Calculated properties

NiCrCl6 in R3, No. 146
functional: GGA-PBE
remark: not the ground state; doubtful: it includes the strain energy of another functional's geometry
formation energy: -0.69 eV/atom

HfSnCl8 in P2
functional: r²SCAN
remark: doubtful: it includes the strain energy of another functional's geometry
formation energy: -1.60 eV/atom

Co6ScAsP3 in P-6m2, No. 187
functional: SCAN
remark: doubtful: it includes the strain energy of another functional's geometry
formation energy: -0.62 eV/atom

Hf2Ru2VN5 in I4/mmm
functional: PET-OMat-S (machine-learned potential)
formation energy: -0.73 eV/atom

MoWSi2C4 in P3m1, No. 156
functional: DFT-LDA
remark: doubtful: it includes the strain energy of another functional's geometry
formation energy: 0.18 eV/atom

Ti4ZrN5 in R-3m
functional: GGA-PBEsol
formation energy: -1.93 eV/atom

Al8CuRh2Ta in Cmmm, No. 65
functional: GGA-PBE
formation energy: -0.30 eV/atom

Ga2PBr in P4/mmm, No. 123
functional: GGA-PBEsol
formation energy: 0.06 eV/atom

SrPbRu2O6 in I-42m
functional: SevenNet-l3i5 (machine-learned potential)
formation energy: -1.34 eV/atom

Ta2SrLi2Se7 in I4/mmm, No. 139
functional: PET-MAD-S 1.6 (machine-learned potential)
formation energy: -1.06 eV/atom

CoCrO3 in R3c, No. 161
functional: GGA-PBE
remark: not the ground state
formation energy: -1.50 eV/atom

Sn4C3Ge in P3m1, No. 156
functional: LAK
remark: doubtful: it includes the strain energy of another functional's geometry
formation energy: 0.79 eV/atom

FeTe2 in P63/mmc, No. 194
functional: SevenNet-0 (machine-learned potential)
remark: doubtful: it includes the strain energy of another functional's geometry
formation energy: -0.07 eV/atom
lab value: FeTe2 (ε, Pnnm): formation enthalpy = -17.3 kcal/mol (298 K)

Ni2Ru3 in P-3m1, No. 164
functional: MACE-MPA-0 (machine-learned potential)
formation energy: 0.55 eV/atom

WHfSi4 in C2/m, No. 12
functional: GGA-PBE
formation energy: -0.33 eV/atom

CdCsAs3O6 in R3, No. 146
functional: r²SCAN
formation energy: -1.40 eV/atom

AgSi2 in I4/mcm, No. 140
functional: r²SCAN
formation energy: 0.68 eV/atom

Ta3Zr2C5 in I4/mmm
functional: GGA-PBEsol
formation energy: -0.77 eV/atom

GeBi2Sb2Te7 in P-3m1, No. 164
functional: GGA-PBE
remark: doubtful: it includes the strain energy of another functional's geometry
formation energy: -0.16 eV/atom

Ag3Ni3Fe2 in P4mm, No. 99
functional: GGA-PBEsol
remark: doubtful: it includes the strain energy of another functional's geometry
formation energy: 0.25 eV/atom

ZrPbLa2O6 in R-3, No. 148
functional: GGA-PBEsol
formation energy: -2.98 eV/atom

PbSrTi2O6 in P4mm
functional: GGA-PBEsol
remark: doubtful: it includes the strain energy of another functional's geometry
formation energy: -2.78 eV/atom

MoNb in Pm-3m, No. 221
functional: r²SCAN
formation energy: -0.13 eV/atom

VNbTiN3 in C2/m, No. 12
functional: MACE-MPA-0 (machine-learned potential)
formation energy: -1.23 eV/atom

Zr2Al3C4 in P63/mmc
functional: PET-MAD-S 1.6 (machine-learned potential)
formation energy: -0.65 eV/atom

ZnMgO2 in R-3m, No. 166
functional: r²SCAN
remark: doubtful: it includes the strain energy of another functional's geometry
formation energy: -2.30 eV/atom

ZrNb2Sr3O9 in P-3m1, No. 164
functional: GGA-PBEsol
formation energy: -3.09 eV/atom

V2NbTaO10 in Pm, No. 6
functional: r²SCAN
remark: doubtful: it includes the strain energy of another functional's geometry
formation energy: -2.66 eV/atom

FeMn3La4Si4 in I-42m, No. 121
functional: PW91
remark: doubtful: it includes the strain energy of another functional's geometry
formation energy: -0.46 eV/atom

Zr2Zn in I4/mmm, No. 139
functional: MACE-MPA-0 (machine-learned potential)
formation energy: -0.20 eV/atom

In2SbBi in P4mm, No. 99
functional: DFT-LDA
formation energy: 0.00 eV/atom

CoNiB2 in Pmn21, No. 31
functional: PET-OMat-S (machine-learned potential)
formation energy: -0.31 eV/atom